1. L12 YPt3 (Pm-3m): PET-MAD-S 1.6 (machine-learned potential) (remark: without LO-TO splitting) top optical phonon 188 cm⁻¹
2. ScTiHfN (P3̄m1, #164): PET-MAD-S 1.6 (machine-learned potential) (remark: without LO-TO splitting) top optical phonon 496 cm⁻¹
3. Co2AuAl4 (Imm2): MACE-MPA-0 (machine-learned potential) (remark: doubtful: it relaxed to a cell whose proportions differ from the given one's by over 8%; without LO-TO splitting) top optical phonon 359 cm⁻¹
4. Ti2MnIr2PdIn2 (P-4m2): PET-OMat-S (machine-learned potential) (remark: without LO-TO splitting) top optical phonon 254 cm⁻¹
5. Al₆TeO₁₂ (R3̄, #148): MACE-MPA-0 (machine-learned potential) (remark: without LO-TO splitting) top optical phonon 757 cm⁻¹
6. CS₁₄ (R3̄m, #166), under 4.5 GPa: rVV10 (remark: without LO-TO splitting) top optical phonon 1486 cm⁻¹
7. AuCd₂AlTe₄ (I4̄2m, #121): DFT (PBEsol) (remark: without LO-TO splitting) top optical phonon 293 cm⁻¹
8. C₄H₃Cl₂NS (P2₁/c, #14), under 6 GPa: rVV10 (remark: without LO-TO splitting) top optical phonon 3219 cm⁻¹
9. Ca₂Cu₃AlSn₄ (P4̄m2, #115): PET-OMat-S (machine-learned potential) (remark: without LO-TO splitting) top optical phonon 266 cm⁻¹
10. LiVPtZn (F-43m): N12 (remark: without LO-TO splitting) top optical phonon 473 cm⁻¹
11. Ta₂W₃Ti₂ (R3̄m, #166): DFT (PBEsol) (remark: without LO-TO splitting) top optical phonon 247 cm⁻¹
12. LiGeBiS3 (P3m1): MACE-MPA-0 (machine-learned potential) (remark: without LO-TO splitting) top optical phonon 294 cm⁻¹
13. C5H10N2NiO8 (P-1), at 4 GPa: r²SCAN+rVV10 (remark: doubtful: the cell may not be fully relaxed; without LO-TO splitting) top optical phonon 3581 cm⁻¹
14. CrWRh10 (Cm): PET-OMat-S (machine-learned potential) (remark: without LO-TO splitting) top optical phonon 262 cm⁻¹
15. NiCo₂Sn₂ (Pmma, #51): PET-OMat-S (machine-learned potential) (remark: without LO-TO splitting) top optical phonon 272 cm⁻¹
16. LiCa₂CuO₄ (P4/mmm, #123): N12 (remark: without LO-TO splitting) top optical phonon 635 cm⁻¹
17. V₄Mn (R3̄m, #166): MACE-MPA-0 (machine-learned potential) (remark: without LO-TO splitting) top optical phonon 279 cm⁻¹
18. Cs₃TaSeTe₃ (R3m, #160): PET-OMat-S (machine-learned potential) (remark: without LO-TO splitting) top optical phonon 274 cm⁻¹
19. SrBi₂TiO₆ (R3, #146): MACE-MPA-0 (machine-learned potential) (remark: without LO-TO splitting) top optical phonon 597 cm⁻¹
20. SrTiH4 (R-3m), at 6 GPa: r2SCAN meta-GGA (remark: without LO-TO splitting) top optical phonon 1620 cm⁻¹
21. BaSr2Zn4 (Immm): DFT (PBEsol) (remark: without LO-TO splitting) top optical phonon 150 cm⁻¹
22. Zr₆CuBi₂ (P6̄2m, #189): SevenNet-0 (machine-learned potential) (remark: without LO-TO splitting) top optical phonon 206 cm⁻¹
23. TaW₅ (C2/m, #12): HSE06 hybrid DFT (remark: without LO-TO splitting) top optical phonon 230 cm⁻¹
24. NbPt₃S₃Se₅ (P3m1, #156): rVV10 (remark: without LO-TO splitting) top optical phonon 304 cm⁻¹
25. Mg₃Zn₅S₆Te₂ (P3m1, #156): PET-OMAD-S (machine-learned potential) (remark: without LO-TO splitting) top optical phonon 363 cm⁻¹
26. Cr₂CuN (Pmmn, #59): DFT (PBEsol) (remark: without LO-TO splitting) top optical phonon 685 cm⁻¹
27. Ba3La6CoRu2 (P-31m): DFT (PBEsol) (remark: without LO-TO splitting) top optical phonon 138 cm⁻¹
28. Ba₅Zn₆ (P6̄m2, #187): HSE06 hybrid DFT (remark: without LO-TO splitting) top optical phonon 166 cm⁻¹
29. C₂Cl₄N₃P (Cmcm, #63), under 8 GPa: r²SCAN+D3(BJ) (remark: without LO-TO splitting) top optical phonon 1586 cm⁻¹
30. InAl₂P₂As (Imm2, #44): PET-OMAD-S (machine-learned potential) (remark: without LO-TO splitting) top optical phonon 412 cm⁻¹
31. Nb₅Au₃ (P4/mmm, #123): r2SCAN meta-GGA (remark: without LO-TO splitting) top optical phonon 237 cm⁻¹
32. Sr₂Ca₂Sb₂Se (I4/mmm, #139): MACE-MPA-0 (machine-learned potential) (remark: without LO-TO splitting) top optical phonon 316 cm⁻¹